Computed values

Q: What does transition-state theory on optB88-vdW//r2SCAN+rVV10 give for the reaction SiH3Cl → SiH3* + Cl* on buckled-dimer p(2×2) phase of the clean Si0.5Ge0.5 (100) face (supercell area 1.22 nm², p_gas = 10 Pa) (remark: r2SCAN+rVV10 missed its lab check on sticking probabilities; a by-product's leaving isn't counted; a lower path may exist; no saddle was found; one random arrangement of the alloy; the product can fall back, so it assumes a further step that takes 1 s)?
A: The log10 of the net turnover frequency in s⁻¹ at 150 °C, neglecting competing reactions is 4.5, the log10 of the net turnover frequency in s⁻¹ at 250 °C, neglecting competing reactions is 2.6, the log10 of the net turnover frequency in s⁻¹ at 350 °C, neglecting competing reactions is 0.5 and the log10 of the net turnover frequency in s⁻¹ at 450 °C, neglecting competing reactions is -1.1.

Task: estimate the DFT (r2SCAN) result for the vacancy–vacancy complex (v_O–v_O) in bixbyite In2O3 (Ia-3) (charge-state-specific ground-state geometry) (remark: the pair may not be bound; not checked against measurements).
Answer: lowest principal value of the force dipole tensor at defect charge q = +4, Fermi level at the top of the valence band (positive when it dilates the crystal) 7.8 eV, P_2 (principal elastic dipole components ordered P_1 ≤ P_2 ≤ P_3, positive = expansive), q = +4, E_F = E_VBM 11.8 eV and highest principal component of the elastic dipole tensor, P_max (charge state +4, Fermi level at the valence band maximum, positive for expansion of the host) 14.8 eV

Task: estimate the B3LYP-D4/C-PCM with no outer waters result for [Rh(H2O)6]³⁺(aq) (singlet state, octahedral geometry).
Answer: O-H bond distance (most positive H) 0.976 Å, zero-point energy 412.5 kJ mol⁻¹ and CN of Rh 6

Task: estimate the LAK result for Pd2Sn (Pnma) (r2SCAN structure, axes b < a < c).
Answer: specific Sharvin conductance, (001) plane 0.464 ×10¹⁵ S/m², specific Sharvin conductance, (100) plane 0.547 ×10¹⁵ S/m², specific Sharvin conductance, (010) plane 0.584 ×10¹⁵ S/m², specific Sharvin conductance, (110) plane 0.580 ×10¹⁵ S/m², specific Sharvin conductance, (101) plane 0.505 ×10¹⁵ S/m² and specific Sharvin conductance, (011) plane 0.557 ×10¹⁵ S/m²

Q: What does r2SCAN on HSE06 geometries give for the fluorine–platinum complex (F_i–Pt_Si) in diamond cubic Si (charge 0, spin 1/2, about Cs symmetry, nucleus: Si with 4 Si at 2.35 to 2.37 Å, 3.81 Å from the atom with the most spin, mean of 2 alike) (remark: sensitive to the k-mesh)?
A: The Voronoi spin population of the atom is 0.038 electrons.

Task: estimate the ωB97M-V//ωB97X-D3(BJ) result for gaseous Ga(iBu) (name: isobutylgallium) (remark: not checked against measurements).
Answer: IE_ad 7.18 eV

Task: estimate the DFT (r2SCAN) result for an In atom (neighbours O at 2.08, 2.14, 2.16, 2.24, 2.26 and 2.29 Å; nearest metal Ga at 2.99 Å; 2.6 Å from the defect) at interstitial H (charge +1; as a hydroxyl; nearest metals In at 2.6 Å, In at 2.7 Å, In at 2.7 Å, Ga at 2.9 Å and In at 3.0 Å) in amorphous oxide with a metal composition of In:Ga:Zn = 10:1:1 (remark: such values missed their lab check, which had only other elements; a learned potential made the glass).
Answer: ¹¹⁵In C_Q -259 MHz and EFG asymmetry parameter η 0.53

Task: estimate the r2SCAN+rVV10 result for the (0001) surface of layered hexagonal (P63/mmc) AlN (bare, lowest termination found) (remark: not checked against measurements).
Answer: surface energy 1.18 J/m²

Q: What does HSE06 ΔSCF on r2SCAN geometries give for an O atom (neighbours Zn at 1.90 Å (which has 3 O), Ga at 1.93 Å (5 O), In at 2.16 Å (4 O); 2.15 Å from the defect) at an O vacancy (charge +2; the missing O was bonded to 1 In and 3 Zn; nearest metals In at 1.6 Å, Zn at 2.5 Å, Zn at 2.5 Å, Zn at 2.7 Å and Ga at 3.0 Å) in amorphous In-Ga-Zn oxide (In:Ga:Zn = 1:1:4) (remark: not checked against measurements; a learned potential made the glass; without the cell's charged background, about 0.2 eV higher per unit of positive charge)?
A: The O 1s binding energy relative to the average for oxygen in the defect-free film is 0.39 eV.

Task: estimate the rev-vdW-DF2 result for the reaction CH2C(O)CHCO* → CH2C(CH)O* + CO* on Rh(111) (remark: this method missed its lab check).
Answer: activation energy from the adsorbed reactant 0.82 eV

Task: estimate the B3LYP-D4/C-PCM result for the intermediate in the aqueous cleavage of the Hf-O bond of Hf(OH)3-OY(OH)2(H2O) (a cluster model of doped or mixed HfO2) by HF (3 further explicit waters, etchant at 1 mol/L, a path on which the metal first binds the new group; at this point: with the bond whole and a new group other than water on the metal).
Answer: Hf–O(leaving group) distance 2.212 Å, interatomic distance between Hf and F in the new bond 2.034 Å and angle θ between the newly formed bond and the bond to the leaving group (LG) 88 deg

Q: What does r2SCAN+rVV10 give for a surface Ru atom (bonded to 6 Al and 4 Ru, and to Al of the adsorbate; level with the adsorbate-free surface's top heavy atom) beside intact adsorbed AlHMe2 on bare RuAl(110) surface (adsorbate coverage of 1.00 per nm²) (remark: partly dissociated, with a bond stretched by over 18%; at best metastable, as a reacted form is lower)?
A: The smallest bonded Ru–Al distance is 2.57 Å, the longest Ru–Al bond is 2.60 Å, the smallest bonded Ru–Ru distance is 2.87 Å, the Ru-Ru bond length (max) is 3.10 Å and the Ru(surface)-Al(adsorbate) bond distance is 2.70 Å.

Q: What does DFT (r2SCAN) give for vanadium substituting for silicon in 4H-SiC (k configuration on the Si sublattice, M(q = 0) = 1 μ_B, M(q = -1) = 2 μ_B) (remark: such values missed their lab check)?
A: The emission FWHM at 0 K for electron capture in charge state 0 is 0.40 eV and the PL FWHM (0 K, hole capture, initial charge -1) is 0.41 eV.

Q: What does rev-vdW-DF2 give for an ordered monolayer of the amine C8H19N (R-NH2 → RNH2*, R = octyl) on bare Co(0001) surface (Γ = 5.44 molecules nm⁻², 2/cell) (remark: not checked against measurements)?
A: The reaction energy per molecule relative to the uncoated surface and gas-phase molecules (negative = favorable) is -1.29 eV, the area-normalized reaction energy with respect to the uncoated substrate and the vapor (negative values favorable) is -7.0 eV/nm² and the substrate workfunction (WF) before SAM deposition is 5.23 eV.

Task: estimate the LAK on r2SCAN geometries result for a Zn atom (neighbours O at 1.92, 1.93 and 2.00 Å; H at 1.67 Å; nearest metal Zn at 2.69 Å; 1.67 Å from the defect) at interstitial H (charge 0; as H on metal; nearest metals Zn at 1.7 Å, Zn at 1.9 Å, Ga at 3.1 Å, Zn at 3.4 Å and Ga at 3.6 Å) in amorphous gallium-zinc oxide (1:1 Ga:Zn) (remark: a learned potential made the glass; the structure isn't a minimum in HSE06; this form is never the stable one in HSE06).
Answer: s-orbital spin population in the atom's PAW sphere 0.008 electrons, α minus β p-electron population in the atom's PAW sphere 0.029 electrons and on-site d spin population (PAW sphere) 0.056 electrons

Task: estimate the r2SCAN+rVV10//rev-vdW-DF2 result for AlHF2_ads → AlF2_ads + H_ads on aluminum-terminated Al3Ti(110) (remark: this method puts whole depositions too far uphill).
Answer: Δ_rE for separately adsorbed species 0.08 eV

Q: What does LAK on r2SCAN geometries give for an O atom (bonded to 1 In, 2 Ga and 1 Zn at 1.85 to 2.31 Å) in amorphous In-Ga-Zn oxide (In:Ga:Zn = 1:1:2) (defect-free, quenched sample 3) (remark: such values missed their lab check; a learned potential made the glass)?
A: The ¹⁷O quadrupolar coupling constant C_Q is 3.13 MHz.

Q: What does ωB97M(2)//PBE0-D3(BJ) give for the gas-phase reaction TaCl2(OH)3 → TaCl2(OH)2 + OH (remark: not checked against measurements)?
A: The ΔH_diss(298 K) of the bond is 457.8 kJ mol⁻¹.

Q: What does DFT (PBEsol) give for the ledge along [1-10] on the (110)-oriented surface of Mo (Im-3m) (unreconstructed monatomic step, vicinal (5 5 -2) surface, terrace width 7.8 Å, Mo atom with coordination number 9 (cutoff 3.25 Å))?
A: The outward displacement from the bulk position normal to the vicinal surface is -0.17 Å, the average bond length change relative to bulk is -2.4 % and the ε_d − E_F (occupied states only) is -2.40 eV.

Task: estimate the DFT (r2SCAN) result for tetragonal SnO2 (P42/mnm) doped with 8.6×10²⁰ cm⁻³ Ta (3.12% of the Sn sites) (neutral dopants in a periodic supercell, undoped r2SCAN lattice parameters, without SOC) (remark: not checked against measurements).
Answer: number of conduction-band electrons per donor 1

Q: What does r2SCAN on r2SCAN+rVV10 geometries give for a surface Al atom (bonded to 6 Ni and 4 Al, and to Br of the adsorbate; 0.1 Å above the adsorbate-free surface's top heavy atom; one of 4 alike) beside intact adsorbed TiBr4 on bare NiAl(110) surface (adsorbate coverage of 1.08 per nm²)?
A: The Bader atomic charge q(Al) in the electronic ground state is 1.69 e and the Bader atomic charge q(Al) in the core-hole final state, hole charge counted is 0.16 e.

Task: estimate the RPBE//rev-vdW-DF2 result for the reaction Ir(hfac)* + O* → Ir(CF3C(O)CC(CF3)O)* + OH* on Ir(111) (hfac: hexafluoroacetylacetonate) (remark: the barrier may be too low, as DFT didn't follow the whole path).
Answer: activation energy relative to the separately adsorbed reactants 2.95 eV

Task: estimate the r2SCAN+rVV10 result for 4-atom Au cluster on the TiN(111) surface terminated with a monolayer of NH substituting for the next N layer (unreacted with the surface) (remark: this method missed its lab check; a larger cell may hold a lower, longer shape; an idealized termination).
Answer: energy of the heaped or upright form less the flat-lying form -0.11 eV

Task: estimate the r2SCAN on r2SCAN+rVV10 geometries result for a surface O atom (bonded to Hf, and to Hf of the adsorbate; level with the adsorbate-free surface's top heavy atom) beside the adsorbed product of the step O-HfCl3* + H2O → O-HfCl2(OH)* + HCl (earlier: HfCl4 binds at O-H and loses Cl as HCl) on amorphous HfO2 surface with OH at an areal density of 6.7 nm⁻² (adsorbate coverage of 0.84 per nm²) (remark: one small patch, and a learned potential made the glass; the product may have lower forms).
Answer: Bader atomic charge q(O) in the electronic ground state -1.20 e and Bader atomic charge q(O) in the core-hole final state, hole charge counted -0.71 e